Calculated properties

a mean-field microkinetic model on rev-vdW-DF2 (worse than guessing on published processes) predicts that thermal ALD of TiAl on Al-terminated γ-TiAl(110) from Ti(N(CH3)2)3Cp, then AlCl3, then H2 (doses: 10 Pa for 2 s then 100 Pa for 10 s then 100 Pa for 10 s, with 5 s purges) (remark: this model missed its lab check; the model has no sink for the precursor's carbon, so any that stays limits growth; saturation is unsure, as dense layers rebuild the surface; etching, with solid C favoured; that may be false, as this functional puts deposition too far uphill; the amount may depend on the film's assumed reach) has a net growth per cycle (GPC) of Al at 400 °C of -7.5 atoms/nm² and a net growth per cycle (GPC) of Ti at 400 °C of -7.5 atoms/nm².
HSE06 predicts that interstitial Ga in zinc-blende SiGe in F-43m (an ordered alloy, in the lowest form on its migration path) (remark: not checked against measurements) has an isotropic elastic dipole in charge state +1 with the Fermi level at the VBM (positive for lattice expansion) of 9.7 eV.
optB88-vdW//rev-vdW-DF2 predicts that the reaction CH2CHCHCH* + O* → CHCHCHCH* + OH* on the Ru(0001) surface (remark: the same calculation in rev-vdW-DF2 missed its lab check) has an activation barrier from reactants adsorbed at infinite separation of 1.67 eV.
r2SCAN+rVV10 gives the reaction O-H* + Hf(NO3)4 → O-Hf(NO3)3* + HNO3 on amorphous HfO2 with 6.7 OH per nm² (1.19 nm² cell) (remark: this method missed its lab check on barriers; a lower, reacted state exists; one patch of a glass that a learned potential made) an Ea from the adsorbed state of 0.96 eV.
harmonic transition-state theory on rev-vdW-DF2 gives CH2C(C)CH(a) → CH2CC(a) + CH(a) at the Si-terminated MoSi2(112) surface, tetragonal polymorph (remark: this method missed its lab check on barriers; the surface itself rearranges) a log10(k1/s⁻¹), forward step, T = 200 °C of -8.0, a log10(k1/s⁻¹), forward step, T = 300 °C of -4.2, a log10(k1/s⁻¹), forward step, T = 400 °C of -1.5 and a log10 of the backward rate constant in site⁻¹ s⁻¹ at 300 °C and unit coverages of -0.6.
DD-r2SCAN gives the N–F complex (N_O–F_i) in alpha-quartz silicon(IV) oxide (ground-state configuration in each charge state) (remark: not checked against measurements) a V_rel (q = 0) of 12.0 Å³, a slope of the defect formation energy versus biaxial strain in the (001) plane (tensile positive) for charge state 0 of -56 meV/%, a lowest slope of formation energy vs. tensile strain among defect orientations, uniaxial stress along [100], charge 0 of -39 meV/% and a highest slope of formation energy vs. tensile strain among defect orientations, uniaxial stress along [100], charge 0 of -3 meV/%.
r²SCAN gives polar orthorhombic Hf0.5Zr0.5O2 (space group 29) with cation-site Gd at 6.25% and compensating O vacancies on 1.56% of the O sublattice (ε_biax = 0%, (111) film, one Hf15Zr15Gd2O63 SQS, monodomain, axes: 1 long, 3 along P (P = 0 in fluorite)) (remark: not checked against measurements) an e33 of -1.27 C/m², an e31 of -1.58 C/m², an e32 of -1.58 C/m², an e15 of -0.25 C/m² and an e24 of 0.65 C/m².
HSE06 + Boltzmann transport with a constant mean free path predicts that L12 Al3Sc in Pm-3m (r2SCAN structure) (remark: the same calculation in r2SCAN missed its lab check) has a normal Hall coefficient at 295 K (low field, negative for n-type conduction) of -0.301 ×10⁻¹⁰ m³/C.
r2SCAN-D4//ωB97X-D3(BJ) gives the gas-phase dissociative ionization e⁻ + Ru(CO)3(CNMe) → Ru(CO)3 + CNMe⁺ + 2 e⁻ (CNMe: methyl isocyanide) (remark: not checked against measurements) a 0 K thermochemical limit for the reaction of 13.20 eV.
HSE06 on r2SCAN geometries gives an O atom (neighbours Ga at 1.89 Å (which has 4 O), Ga at 2.05 Å (5 O), In at 2.32 Å (5 O), In at 2.35 Å (5 O); 2.8 Å from the defect) at an O vacancy (charge 0; the missing O was bonded to 3 In and 1 Zn; nearest metals Zn at 1.6 Å, In at 1.6 Å, In at 2.3 Å, In at 2.5 Å and Ga at 3.6 Å) in amorphous InGaZnO4 (remark: such values missed their lab check; a learned potential made the glass) an oxygen-17 quadrupolar coupling C_Q of 2.59 MHz and an electric field gradient asymmetry parameter of 0.70.
rev-vdW-DF2//r2SCAN+rVV10 predicts that the reaction PH2C(CH3)3(g) → PHC(CH3)3* + H* (dissociative adsorption; PHC(CH3)3 goes to the Ga atom and H to the As atom) at a threefold atom at the trench's edge and the dimer atom that it bears (bare Ga and bare As) on clean (001) surface of GaAs in the β2(2×4) structure (slab model with a 2.55 nm² lateral cell) (remark: not checked against measurements) has a ΔE_ads before reaction (negative if bound) of -1.14 eV and a reaction energy relative to the separated reactants of -0.49 eV.
PBEsol gives wurtzite Al0.75Sc0.25N:Hf with 6.25% cation-site substitution and 2.08% of cation sites vacant for charge compensation ((0001) growth plane, -1% biaxial strain, disorder represented by a single quasi-random Al32Sc12Hf3N48 supercell) (remark: not checked against measurements) a basal-plane static dielectric constant at fixed strain of 9.92 and a static dielectric constant parallel to c at constant strain, ε∥^S of 15.40.